{"compound": "missing oxygen atom in amorphous In-Ga-Zn oxide with In, Ga and Zn in the atomic ratio 2:1:1", "system": "independent structural model 4 with 171 atoms", "method": "r2SCAN + transition-state theory", "remark": "a learned potential made the glass; not checked against measurements; corrected for the glass's own relaxation", "activation energy of diffusion for the defect in the +2 charge state, 100–400 °C [eV]": 1.11, "log₁₀(D₀ / cm² s⁻¹) for charge state +2, 100–400 °C": -2.0}
{"compound": "an O vacancy in amorphous In-Ga-Zn oxide (In:Ga:Zn = 1:1:4)", "system": "156-atom sample no. 6", "method": "HSE06 (relaxed in HSE06) + transition-state theory with r2SCAN prefactors", "remark": "a learned potential made the glass; not checked against measurements; corrected for the glass's own relaxation", "activation energy of diffusion for the defect in the +2 charge state, 100–400 °C [eV]": 1.74, "log₁₀(D₀ / cm² s⁻¹) for charge state +2, 100–400 °C": -1.6}
{"compound": "an O vacancy in amorphous InGaZnO4 (cooled at 270 K/ps)", "system": "168-atom sample no. 2", "method": "HSE06 (relaxed in HSE06) + transition-state theory with r2SCAN prefactors", "remark": "a learned potential made the glass; not checked against measurements; corrected for the glass's own relaxation", "activation energy of diffusion for the defect in the +2 charge state, 100–400 °C [eV]": 1.57, "log₁₀(D₀ / cm² s⁻¹) for charge state +2, 100–400 °C": 0.8}
{"compound": "missing oxygen atom in amorphous In-Ga-Zn oxide with In, Ga and Zn in the atomic ratio 4:1:1", "system": "independent structural model 5 with 174 atoms", "method": "r2SCAN + transition-state theory", "remark": "a learned potential made the glass; not checked against measurements; a lower path may be missing", "activation energy of diffusion for the defect in the +2 charge state, 100–400 °C [eV]": 1.62, "log₁₀(D₀ / cm² s⁻¹) for charge state +2, 100–400 °C": 0.4}
{"compound": "missing oxygen atom in amorphous In-Ga-Zn oxide with In, Ga and Zn in the atomic ratio 1:3:6", "system": "independent structural model 7 with 154 atoms", "method": "HSE06 + transition-state theory with r2SCAN prefactors", "remark": "a learned potential made the glass; not checked against measurements", "activation energy of diffusion for the defect in the +2 charge state, 100–400 °C [eV]": 1.86, "log₁₀(D₀ / cm² s⁻¹) for charge state +2, 100–400 °C": -2.3}
{"compound": "interstitial H in amorphous In-Ga-Zn oxide (In:Ga:Zn = 1:4:1)", "system": "174-atom sample no. 7", "method": "HSE06 (relaxed in HSE06) + transition-state theory with r2SCAN prefactors", "remark": "a learned potential made the glass; the activation energy is too high, to judge by measurements", "activation energy of diffusion for the defect in the +1 charge state, 100–400 °C [eV]": 1.23, "log₁₀(D₀ / cm² s⁻¹) for charge state +1, 100–400 °C": -2.2}
{"compound": "oxygen vacancy (V_O) in amorphous indium zinc oxide with In:Zn = 1:3", "system": "independent structural model 2 with 153 atoms", "method": "r2SCAN + transition-state theory", "remark": "a learned potential made the glass; not checked against measurements", "activation energy of diffusion for the defect in the +2 charge state, 100–400 °C [eV]": 1.40, "log₁₀(D₀ / cm² s⁻¹) for charge state +2, 100–400 °C": 0.0}
{"compound": "H_i in a-In-Ga-O (In:Ga = 3:1)", "system": "independent structural model 3 with 180 atoms", "method": "HSE06 (relaxed in HSE06) + transition-state theory with r2SCAN prefactors", "remark": "a learned potential made the glass; the activation energy is too high, to judge by measurements", "activation energy of diffusion for the defect in the +1 charge state, 100–400 °C [eV]": 1.17, "log₁₀(D₀ / cm² s⁻¹) for charge state +1, 100–400 °C": -1.3}
{"compound": "missing oxygen atom in amorphous In-Ga-Zn oxide with In, Ga and Zn in the atomic ratio 2:1:2", "system": "independent structural model 5 with 161 atoms", "method": "HSE06 (relaxed in HSE06) + transition-state theory with r2SCAN prefactors", "remark": "a learned potential made the glass; not checked against measurements; corrected for the glass's own relaxation", "activation energy of diffusion for the defect in the +2 charge state, 100–400 °C [eV]": 1.41, "log₁₀(D₀ / cm² s⁻¹) for charge state +2, 100–400 °C": -2.9}
{"compound": "an O vacancy in amorphous In-Ga oxide (In:Ga = 1:5)", "system": "180-atom sample no. 7", "method": "HISS + transition-state theory with r2SCAN prefactors", "remark": "a learned potential made the glass; not checked against measurements", "activation energy of diffusion for the defect in the +2 charge state, 100–400 °C [eV]": 1.14, "log₁₀(D₀ / cm² s⁻¹) for charge state +2, 100–400 °C": -2.8}
{"compound": "oxygen vacancy (V_O) in amorphous indium zinc oxide with In:Zn = 1:2", "system": "independent structural model 7 with 156 atoms", "method": "HISS + transition-state theory with r2SCAN prefactors", "remark": "a learned potential made the glass; not checked against measurements; the highest saddle's energy is only estimated", "activation energy of diffusion for the defect in the +2 charge state, 100–400 °C [eV]": 1.23, "log₁₀(D₀ / cm² s⁻¹) for charge state +2, 100–400 °C": -1.6}
{"compound": "O vacancy in a-Ga2O3", "system": "independent structural model 5 with 180 atoms", "method": "r2SCAN + transition-state theory", "remark": "a learned potential made the glass; not checked against measurements", "activation energy of diffusion for the defect in the +2 charge state, 100–400 °C [eV]": 1.90, "log₁₀(D₀ / cm² s⁻¹) for charge state +2, 100–400 °C": -0.8}
{"compound": "oxygen vacancy (V_O) in amorphous indium gallium oxide with In:Ga = 2:1", "system": "independent structural model 4 with 180 atoms", "method": "r2SCAN + transition-state theory", "remark": "a learned potential made the glass; not checked against measurements", "activation energy of diffusion for the defect in the +2 charge state, 100–400 °C [eV]": 1.46, "log₁₀(D₀ / cm² s⁻¹) for charge state +2, 100–400 °C": -1.1}
{"compound": "interstitial H in amorphous Ga-Zn oxide (Ga:Zn = 1:2)", "system": "156-atom sample no. 3", "method": "r2SCAN + transition-state theory", "remark": "a learned potential made the glass; the activation energy is too high, to judge by measurements", "activation energy of diffusion for the defect in the +1 charge state, 100–400 °C [eV]": 1.25, "log₁₀(D₀ / cm² s⁻¹) for charge state +1, 100–400 °C": -1.0}
{"compound": "missing oxygen atom in amorphous In-Ga-Zn oxide with In, Ga and Zn in the atomic ratio 1:1:2", "system": "independent structural model 5 with 162 atoms", "method": "HSE06 (relaxed in HSE06) + transition-state theory with r2SCAN prefactors", "remark": "a learned potential made the glass; not checked against measurements", "activation energy of diffusion for the defect in the +2 charge state, 100–400 °C [eV]": 1.24, "log₁₀(D₀ / cm² s⁻¹) for charge state +2, 100–400 °C": -1.7}
{"compound": "O vacancy in a-In2O3", "system": "independent structural model 3 with 180 atoms", "method": "HSE06 (relaxed in HSE06) + transition-state theory with r2SCAN prefactors", "remark": "a learned potential made the glass; not checked against measurements", "activation energy of diffusion for the defect in the +2 charge state, 100–400 °C [eV]": 1.15, "log₁₀(D₀ / cm² s⁻¹) for charge state +2, 100–400 °C": -2.0}
{"compound": "oxygen vacancy (V_O) in amorphous gallium zinc oxide with Ga:Zn = 1:1", "system": "independent structural model 6 with 162 atoms", "method": "DD-PBE0 + transition-state theory with r2SCAN prefactors", "remark": "a learned potential made the glass; not checked against measurements", "activation energy of diffusion for the defect in the +2 charge state, 100–400 °C [eV]": 1.59, "log₁₀(D₀ / cm² s⁻¹) for charge state +2, 100–400 °C": -2.5}
{"compound": "interstitial H in amorphous In-Ga-Zn oxide (In:Ga:Zn = 1:2:1)", "system": "171-atom sample no. 5", "method": "DD-PBE0 + transition-state theory with r2SCAN prefactors", "remark": "a learned potential made the glass; the activation energy is too high, to judge by measurements; the highest saddle's energy is only estimated", "activation energy of diffusion for the defect in the +1 charge state, 100–400 °C [eV]": 1.13, "log₁₀(D₀ / cm² s⁻¹) for charge state +1, 100–400 °C": -1.7}
{"compound": "missing oxygen atom in amorphous In-Ga-Zn oxide with In, Ga and Zn in the atomic ratio 3:1:1", "system": "independent structural model 8 with 168 atoms", "method": "HISS + transition-state theory with r2SCAN prefactors", "remark": "a learned potential made the glass; not checked against measurements", "activation energy of diffusion for the defect in the +2 charge state, 100–400 °C [eV]": 1.79, "log₁₀(D₀ / cm² s⁻¹) for charge state +2, 100–400 °C": -2.3}
{"compound": "a-In-Ga-Zn-O (In:Ga:Zn = 10:1:1) containing an H_i defect", "system": "independent structural model 1 with 177 atoms", "method": "HSE06 + transition-state theory with r2SCAN prefactors", "remark": "a learned potential made the glass; the activation energy is too high, to judge by measurements", "activation energy of diffusion for the defect in the +1 charge state, 100–400 °C [eV]": 1.71, "log₁₀(D₀ / cm² s⁻¹) for charge state +1, 100–400 °C": -0.5}
{"compound": "oxygen vacancy (V_O) in amorphous gallium zinc oxide with Ga:Zn = 5:1", "system": "independent structural model 8 with 174 atoms", "method": "HISS + transition-state theory with r2SCAN prefactors", "remark": "a learned potential made the glass; not checked against measurements", "activation energy of diffusion for the defect in the +2 charge state, 100–400 °C [eV]": 1.88, "log₁₀(D₀ / cm² s⁻¹) for charge state +2, 100–400 °C": -1.4}
{"compound": "a-In-Ga-Zn-O (In:Ga:Zn = 2:3:1) containing an H_i defect", "system": "independent structural model 7 with 174 atoms", "method": "r2SCAN + transition-state theory", "remark": "a learned potential made the glass; the activation energy is too high, to judge by measurements", "activation energy of diffusion for the defect in the +1 charge state, 100–400 °C [eV]": 1.26, "log₁₀(D₀ / cm² s⁻¹) for charge state +1, 100–400 °C": -1.3}
{"compound": "interstitial H in amorphous Ga-Zn oxide (Ga:Zn = 1:5)", "system": "150-atom sample no. 4", "method": "DD-PBE0 + transition-state theory with r2SCAN prefactors", "remark": "a learned potential made the glass; the activation energy is too high, to judge by measurements; the highest saddle's energy is only estimated", "activation energy of diffusion for the defect in the +1 charge state, 100–400 °C [eV]": 1.04, "log₁₀(D₀ / cm² s⁻¹) for charge state +1, 100–400 °C": -1.5}
{"compound": "H_i in a-Ga-Zn-O (Ga:Zn = 2:1)", "system": "independent structural model 4 with 168 atoms", "method": "HISS + transition-state theory with r2SCAN prefactors", "remark": "a learned potential made the glass; the activation energy is too high, to judge by measurements", "activation energy of diffusion for the defect in the +1 charge state, 100–400 °C [eV]": 1.61, "log₁₀(D₀ / cm² s⁻¹) for charge state +1, 100–400 °C": -0.4}
{"compound": "a-In-Ga-Zn-O (In:Ga:Zn = 3:2:1) containing an H_i defect", "system": "independent structural model 3 with 174 atoms", "method": "HSE06 + transition-state theory with r2SCAN prefactors", "remark": "a learned potential made the glass; the activation energy is too high, to judge by measurements", "activation energy of diffusion for the defect in the +1 charge state, 100–400 °C [eV]": 1.50, "log₁₀(D₀ / cm² s⁻¹) for charge state +1, 100–400 °C": 0.1}
{"compound": "H_i in a-In-Zn-O (In:Zn = 1:1)", "system": "independent structural model 1 with 162 atoms", "method": "HISS + transition-state theory with r2SCAN prefactors", "remark": "a learned potential made the glass; the activation energy is too high, to judge by measurements", "activation energy of diffusion for the defect in the +1 charge state, 100–400 °C [eV]": 1.20, "log₁₀(D₀ / cm² s⁻¹) for charge state +1, 100–400 °C": -1.1}
{"compound": "interstitial H in amorphous In-Ga-Zn oxide (In:Ga:Zn = 5:1:3)", "system": "168-atom sample no. 6", "method": "DD-PBE0 + transition-state theory with r2SCAN prefactors", "remark": "a learned potential made the glass; the activation energy is too high, to judge by measurements", "activation energy of diffusion for the defect in the +1 charge state, 100–400 °C [eV]": 1.34, "log₁₀(D₀ / cm² s⁻¹) for charge state +1, 100–400 °C": -0.9}
{"compound": "missing oxygen atom in amorphous In-Ga-Zn oxide with In, Ga and Zn in the atomic ratio 2:1:3", "system": "sample-averaged value", "method": "HSE06 + transition-state theory with r2SCAN prefactors", "remark": "a learned potential made the glass; not checked against measurements", "activation energy of diffusion for the defect in the +2 charge state, 100–400 °C [eV]": 1.39}